Computed values

| formula | symmetry | case | method | remark | surface energy [J/m2] |
|---|---|---|---|---|---|
| Ca₂SnO₄ (100) surface | Pbam, #55 | 5.7 Å thin film | optB88-vdW | doubtful: it includes the strain energy of another functional's geometry | 1.92 |
| ZrNbRuC (112̄0) surface | P6̄m2, #187 | 4.7 Å thin film | MACE-MPA-0 (machine-learned potential) | - | 2.11 |
| Sr2Pd2Ga | Immm | (100) surface, 8.6 Å film | MACE-MPA-0 (machine-learned potential) | - | 0.66 |
| UPtSn (101̄0) surface | P6̄2m, #189 | 19.0 Å thin film | DFT (PBEsol) | - | 1.38 |